Simulation summary

Compound  Space group  System  Method  Remark  Result
SiCl2F2 adsorbate on a Ni/Si-terminated NiSi(010) slab (bulk axes b < a < c)  -  -  rev-vdW-DF2  -  F–Si bond length in the adsorbate 1.58 Å; longest silicon-chlorine bond length in the adsorbate 2.03 Å
aminated (001) surface of monoclinic HfO2 with 3.8 bridging NH2 and 3.8 bridging OH groups per nm²  -  C atom (bonded to O, and to Hf of the surface) of intact adsorbed CO, coverage 0.95 × 10¹⁴ cm⁻²  r2SCAN+rVV10  the surface is metastable, as it has a lower form  bonded C–O distance 1.13 Å; length of the C-Hf bond to the substrate 2.50 Å; vertical offset Δz from the highest non-H atom of the pre-adsorption surface 1.0 Å
a bilayer of GaSe-type Ga2SSe (S-Ga-Ga-Se from the bottom) in AbbA BaaB stacking  -  sites lettered from the bottom, anions in capitals  rev-vdW-DF2 with spin-orbit coupling  not checked against measurements  VBM relative to the vacuum level above (at 0.17 of the way from Γ to K) -5.628 eV; fraction of the VBM probability density in layer 1 from the bottom 67 %; fraction of the VBM probability density in layer 2 from the bottom 33 %; Γ-valley conduction band edge Ec relative to the vacuum level on the upper side -4.051 eV; CBM weight on layer 1 from the bottom 25 %; CBM weight on layer 2 from the bottom 75 %
gaseous Ni(N(CH3)2)(acac)  -  acac: acetylacetonate  ωB97X-D3(BJ)  -  dipole moment 1.13 D
a free-standing (-111) film of 6 cation layers cut from monoclinic (P21/c) Hf0.5Zr0.5O2  -  Hf and Zr in alternate planes, with 2 H2O taken up on each face, doped with 2 N for O and 1 O vacancy per 44 Å² cell, dopants in the second cation layer at the face with the higher vacuum level before doping  r2SCAN+rVV10  not checked against measurements  solution energy with NH3 consumed and H2O released 3.258 eV per N
Zn2SnO4 (P4122) with W/(W+Sn) = 6.25% (7.7×10²⁰ cm⁻³)  -  neutral dopants on a regular lattice, r2SCAN cell of the dopant-free crystal, SOC off  TASK on r2SCAN geometries  not checked against measurements; dopant states pin the Fermi level, so the carrier count is an estimate  Ē(third-lowest majority-spin W d level, CB) − E_VBM 4.03 eV; bottom of the third-lowest majority-spin W d level in the conduction band (above the valence band edge) 4.01 eV; top of the third-lowest majority-spin W d level in the conduction band (above the valence band edge) 4.05 eV; third-lowest majority-spin W-d level occupancy in the conduction band 0.0 %; share on W of the third-lowest majority-spin W d level in the conduction band 73 %
hydroxylated α-phase Al2O3(0001) at 15.3 bridging OH per nm²  -  reaction O-H* + O-Ta(OH)4* → (O)2Ta(OH)3* + H2O (condensation; following O-H* + TaCl5 → O-TaCl4* + HCl and then O-TaCl4* + H2O → O-TaCl3(OH)* + HCl and then O-TaCl3(OH)* + H2O → O-TaCl2(OH)2* + HCl and then O-TaCl2(OH)2* + H2O → O-TaCl(OH)3* + HCl and then O-TaCl(OH)3* + H2O → O-Ta(OH)4* + HCl; the grafted Ta is bonded to one O and two OH of the surface), lateral cell size 1.37 nm²  RPBE//r2SCAN+rVV10  not checked against measurements  activation energy Ea 0.55 eV; E(TS) − E(adsorbed products) 0.12 eV; effective barrier with desorption included (largest climb from any state to a later one along the reaction path) 0.55 eV
decomposition of *HCOOH to *HCO and *OH on CO-modified Mo(110) (CO coverage 7.1 nm⁻²)  -  lateral cell area: 1.12 nm²  harmonic transition-state theory on optB88-vdW//rev-vdW-DF2  the same calculation in rev-vdW-DF2 missed its lab check on clean surfaces' barriers; any barrier to entering the layer is left out  base-10 logarithm of the reaction probability per incident gas molecule at 300 °C, if not blocked by the layer 0.0
NH2NH adsorbed on Ir(111) precovered with 2.9 CH2CHCH2 per nm²  -  1.03 nm² cell  RPBE//rev-vdW-DF2  the same calculation in rev-vdW-DF2 missed its lab check on clean surfaces; the layer rearranges into a higher form than its reference, and a lower one may exist  formation energy referenced to gas-phase NH3 and H2 2.45 eV; shift in adsorption energy vs. the clean surface (positive if weaker) 1.04 eV
second transition state of the Si-N bond-breaking wet-etch reaction between aqueous H3PO4 and Si(OH)3-NH2 (SiN_x cluster model)  -  6 further explicit waters, etchant at 1 mol/L, associative path; at this point: Si-N breaks  B3LYP-D4/C-PCM  -  Si-N bond distance (bond to the leaving group) 2.554 Å; magnitude of the imaginary frequency ν‡ 153 1/cm
a-Al2O3/a-SiO2 stack  -  O atom (bonded to 3 Al at 1.81 to 1.95 Å; 2.0 Å from the defect's centre; 3.0 Å into the amorphous Al2O3 from the interface) at an O vacancy (charge +2; 3.7 Å into the amorphous Al2O3 from the interface) in a stack  HSE06  one small model of the interface; includes a wider rearrangement of the stack  IAO atomic charge of oxygen in the electronic ground state -0.86 e
amorphous InGaZnO_x (In/Ga/Zn molar ratio 1/3/6)  -  O atom (of a hydroxyl; neighbours Zn at 1.94 Å (which has 4 O), Zn at 1.99 Å (5 O), Zn at 2.07 Å (5 O); H at 0.991 Å; 0.99 Å from the defect) at interstitial H (charge +1; as a hydroxyl; nearest metals Zn at 2.3 Å, Zn at 2.4 Å, Zn at 2.5 Å, Ga at 2.8 Å and Zn at 2.8 Å)  LAK on r2SCAN geometries  such values missed their lab check; a learned potential made the glass  oxygen-17 quadrupolar coupling C_Q -5.00 MHz; EFG tensor asymmetry 0.28
amorphous InGaZnO_x (In/Ga/Zn molar ratio 1/3/2)  -  O atom (bonded to 1 Ga and 3 Zn; 3.19 Å from the defect) at interstitial H (charge -1; as H on metal; nearest metals Zn at 1.8 Å, In at 2.0 Å, Zn at 2.6 Å, Ga at 2.8 Å and Ga at 2.9 Å)  LAK on r2SCAN geometries  such values missed their lab check; a learned potential made the glass; usually not the lowest form at this charge  oxygen-17 quadrupolar coupling C_Q -1.98 MHz
ZrSiO4  I41/amd  Y on Zr's site, charge 0, spin 1/2, about C1 symmetry, nucleus: Si with 4 O at 1.61 to 1.66 Å, 2.93 Å from the atom with the most spin  r2SCAN on HSE06 geometries  the defect's images may have set the spin's place; the isotropic part lacks core polarization  isotropic HFCC of ²⁹Si 13.8 MHz; ²⁹Si anisotropic HFCC A_aniso (A∥ = A_iso + 2A_aniso) -0.50 MHz
gas-phase dissociative electron attachment e⁻ + NbF4(OiPr) → NbF4⁻ + OiPr  -  -  ωB97M-V//ωB97X-D3(BJ)  not checked against measurements  Eth (thermochemical, 0 K) 2.29 eV
amorphous oxide of In and Ga in the atomic ratio 2:1  -  O atom (bonded to 3 In and 1 Ga; 3.31 Å from the defect) at interstitial H (charge +1; as a hydroxyl; nearest metals Ga at 2.4 Å, In at 2.6 Å, Ga at 2.9 Å, In at 2.9 Å and In at 3.1 Å)  r2SCAN  not checked against measurements; a learned potential made the glass; without the cell's charged background, about 0.2 eV higher per unit of positive charge; with the core hole its sign may differ  initial-state ΔBE(O 1s) vs. the O mean in the defect-free film 0.58 eV; O 1s binding energy shift without final-state effects, relative to the same atom in the absence of the defect 0.11 eV
cluster of 5 In atoms on the bare TaC(100) surface  -  lowest-energy structure found, unreacted with the surface  RPBE  the same calculation in r2SCAN+rVV10 missed its lab check  −E_form per atom of the adsorbed cluster, relative to isolated adatoms (positive = stable) 0.31 eV; ΔE for detaching one adatom to infinite separation on the surface 0.21 eV; binding energy per atom relative to free atoms (positive = bound) 2.01 eV; energy to split into supported clusters of 3 and 2 atoms 0.27 eV
non-polar orthorhombic (Pbcn) HfO2 with Si on 3.12% of the cation sites and Sn on 3.12% of the cation sites  -  stress-free, one quasi-random Hf30SiSnO64 cell  HSE06 on r2SCAN+rVV10 geometries  not checked against measurements  computed band gap (counting any defect levels) 6.04 eV
CH on Se's site in free-standing monolayer 1T-ZrSe2  -  -  r2SCAN+rVV10  such values missed their lab check  (1+/1-) transition level above the valence band -0.02 eV; (1+/1-) transition level below the conduction band 0.86 eV; vacuum-referenced (+1/-1) charge transition level -6.01 eV
amorphous In-Ga-Zn oxide (In:Ga:Zn = 1:2:1)  -  In atom (bonded to 5 O; 3.93 Å from the defect) at an O vacancy with one H 2.3 Å away (charge -1; as H on metal; the missing O was bonded to 1 In, 2 Ga and 1 Zn; the metals nearest to the vacant site are Ga at 1.6 Å, In at 1.7 Å, Ga at 2.5 Å, Zn at 2.6 Å and In at 3.7 Å)  r2SCAN  not checked against measurements; a learned potential made the glass; metals trap two of the electrons, and in HSE06 such forms are almost never as stable as charge +1; without the cell's charged background, about 0.2 eV higher per unit of positive charge; with the core hole its sign may differ  initial-state ΔBE(In 1s) vs. the In mean in the defect-free film -0.14 eV; In 1s binding energy shift without final-state effects, relative to the same atom in the absence of the defect -0.16 eV
Zn-substituted InAlP2 (P-4m2, 6.25% of In atoms replaced, dopant density 6.8×10²⁰ cm⁻³)  -  atomically ordered alloy, neutral dopants on a regular lattice, r2SCAN cell of the dopant-free crystal, SOC off  LAK on r2SCAN geometries  not checked against measurements  band velocity renormalization v/v_undoped at the Fermi surface (corrected for Brillouin-zone folding) 0.99; spectral weight retained by the unfolded band at EF 94 %; relative Zn weight in the band's Fermi-surface states 3.2 %; projected weight of the undoped band on the atom to be replaced, at the Fermi surface 1.1 %
gaseous TiCl4  -  name: titanium tetrachloride  binary-encounter-Bethe (BEB) theory on G0W0 levels//ωB97X-D3(BJ)  not checked against measurements  peak total electron-impact ionisation cross-section 16.5 Å²; electron ionization (EI) cross-section peak energy 71 eV
transfer of a N(CH3)2 ligand from adsorbed Al(N(CH3)2)2(EtCp) to the Al-terminated RuAl(100) surface, leaving Al(N(CH3)2)(EtCp)*  -  -  r2SCAN+rVV10//rev-vdW-DF2  the same calculation in rev-vdW-DF2 missed its lab check; an adsorbate's ring lies on the surface, and has nearly left its metal  forward activation barrier from the adsorbed reactant 1.00 eV
GaAs(110) with OH singly bound to each top Ga and H singly bound to each top As  -  etch step *Ga + *OH + HCl(g) + H2O(g) → *Ga-Cl + H2O(g) + H2O(g) (HCl turning OH into H2O, with H2O as the proton's relay), A = 1.35 nm² per surface cell  ωB97M-V//r2SCAN+rVV10  not checked against measurements; the surface is metastable, as it has a lower form  joint adsorption energy of both molecules prior to reaction, with negative values for bound states -1.03 eV; ΔE_rxn (separated reactants → separated products) -0.43 eV; best-site net reaction energy including product desorption, relative to the separated reactants -0.83 eV; reaction energy to the adsorbed products, referenced to the separated reactants, excluding desorption -1.75 eV
slab model of the monoclinic Hf0.5Zr0.5O2 (111) surface (P21/c, free-standing, 6 cation layers)  -  Hf and Zr in alternate planes, bare, 1 Sr on Hf sites and 1 O vacancy per 49 Å² cell, dopants in the second cation layer  r2SCAN+rVV10  this method missed its lab check  E_seg (vs. film center, < 0 favorable) -1.227 eV per Sr
aqueous cleavage of the Si-H bond of SiH(CH3)2-H (a cluster model of hydrogen-rich SiC or SiCO) by water  -  pure water, 3 explicit water molecules added, direct reaction, no adduct formed  B3LYP-D4/C-PCM  this method missed its lab check  rise in G at 25 °C evaluated between the same two points as the ωB97M-V barrier 163.2 kJ/mol
argutite (GeO2)  -  substitutional Hg on the Ge site, most stable configuration of each charge state  DD-r2SCAN  not checked against measurements  (1-/2-) double acceptor level above the valence band 3.08 eV; linear pressure coefficient of ε(-1/-2) − E_VBM 18 meV/GPa; d(EC − ET)/dp, -1/-2 level 34 meV/GPa
Si(100)-(2×1), with one OH and one H on each dimer, and every OH on the same side of the row  -  surface O atom (bonded to Si, and to Si of the adsorbate; 0.1 Å below the adsorbate-free surface's top heavy atom; one of 2 alike) beside the adsorbed product of the step O-H* + O-SiH2Cl* → (O)2SiH2* + HCl (earlier: SiH2Cl2 binds at O-H and loses Cl as HCl), coverage 0.85 per nm²  PBEsol ΔSCF on r2SCAN+rVV10 geometries  its lab check passed, but had no case like this; the surface is metastable, as it has a lower form; the product may have lower forms  EB(O 1s) (adsorbate-free surface E_vac = 0, calibrated to one experimental line) 536.04 eV
amorphous In-Ga-Zn oxide (In:Ga:Zn = 5:1:6)  -  O atom (bonded to 1 In, 1 Ga and 2 Zn; 3.51 Å from the defect) at interstitial H (charge -1; as a hydroxyl; nearest metals Zn at 2.6 Å, In at 2.7 Å, Ga at 2.8 Å, In at 2.9 Å and In at 2.9 Å)  LAK on r2SCAN geometries  such values missed their lab check; a learned potential made the glass; it may ionize in a larger cell; metals trap two of the electrons, and in HSE06 such forms are almost never as stable as charge +1  oxygen-17 quadrupolar coupling C_Q -4.72 MHz
amorphous oxide of Ga and Zn in the atomic ratio 5:1  -  O atom (of a hydroxyl; neighbours Ga at 1.86 Å (which has 5 O), Ga at 1.94 Å (5 O); H at 0.997 Å; 1.0 Å from the defect) at interstitial H (charge +1; as a hydroxyl; nearest metals Ga at 2.3 Å, Ga at 2.3 Å, Ga at 2.5 Å, Ga at 3.3 Å and Ga at 3.3 Å)  r2SCAN with half a core hole  such values missed their lab check; a learned potential made the glass  O K-edge absorption onset shift relative to the same atom without the defect 1.57 eV; defect-induced shift of the same atom's O K-edge absorption centroid 1.50 eV
4H-SiC(000-1) slab whose top C atoms each carry one H, after adsorbing 6.1 H per nm²  -  removal of one surface atom as CH4(g), A = 0.98 nm² per surface cell  RPBE//r2SCAN+rVV10  not checked against measurements; a rebuilt layer, which a real surface needn't reach; an upper bound; on the hexagonally stacked one of this polytype's two terraces  E_removal (easiest site found, any ligands from the surface) 2.55 eV
interstitial H near the interface of HfO2/SiO2 on Si(001) (model 2)  -  0.6 Å into the Si from interface 4, the lower (001) face of Si against SiO2, bonded to 1 O at charge +1, bonded to 1 Hf + 1 Si at charge -1  HSE06  one site in one model; a metastable level; its depth differs with its charge; this method missed its lab check; includes rebonding  charge transition level above the Si VBM for 0 → -1, at the fixed geometry of the initial charge state 0.90 eV; E(q = -1, geometry of q = 0) − E(q = -1, relaxed geometry) 0.68 eV; configuration coordinate displacement ΔQ for the 0/-1 transition 16.6 amu^½ Å